Computed values

Within r²SCAN, CoNi2Pt3 in No. 65 is found to have a number of electrons in occupied 3d states per Co atom of 7.6, a band center ε_3d − E_F of occupied Co states of -2.77 eV, a number of electrons in occupied 3d states per Ni atom of 8.7, a band center ε_3d − E_F of occupied Ni states of -2.10 eV, a number of electrons in occupied 5d states per Pt atom of 9.0 and a band center ε_5d − E_F of occupied Pt states of -3.76 eV.